Simulation summary

| Formula | Space group | System | Method | Donor level (+/0) above Ev [eV] | Donor ionization energy (+/0) [eV] | Acceptor ionization energy (0/−) [eV] | Acceptor level (0/−) below Ec [eV] |
|---|---|---|---|---|---|---|---|
| RbAg3S2 | C2/m, monoclinic | N atom occupying a S lattice site, site 4i at 0.48 0 0.77 | HSE06 | 0.12 | 1.03 | 1.01 | 0.14 |